{"formula": "CaEuNCl", "sg": "#160", "xc": "r²SCAN", "quadrupole coupling size (Eu) [MHz]": 82.2, "highest NQR line (Eu) [MHz]": 24.6, "field gradient Vzz (N) [×10²¹ V/m²]": 0.96, "field gradient's asymmetry (N)": 0.00, "quadrupole coupling size (N) [MHz]": 0.474, "highest NQR line (N) [MHz]": 0.356}
{"formula": "BaAg2MgV2O8", "sg": "#147", "xc": "r²SCAN", "quadrupole coupling size (V) [MHz]": 0.228, "highest NQR line (V) [MHz]": 0.049}
{"formula": "La5Ge2Bi", "sg": "I4/mcm", "xc": "r²SCAN", "quadrupole coupling size (Bi) [MHz]": 13.6, "highest NQR line (Bi) [MHz]": 2.27}
{"formula": "EuNi2V2O8", "sg": "#148", "xc": "r²SCAN+U", "quadrupole coupling size (Ni) [MHz]": 1.11, "highest NQR line (Ni) [MHz]": 0.556, "field gradient Vzz (V) [×10²¹ V/m²]": -0.054, "field gradient's asymmetry (V)": 0.02, "quadrupole coupling size (V) [MHz]": 0.067, "highest NQR line (V) [MHz]": 0.014}